Simulation summary

LuO(OH) [Pnma] was studied in r²SCAN, where its volume equals 9.3 Å^3/atom.
Within r²SCAN+rVV10, Ca4OI6 [P63mc] is found to have a crystallographic density Dx of 4.54 g/cc, an E_compound − E_competing phases of 58 meV per atom and an E_coh per atom of 3.91 eV atom⁻¹.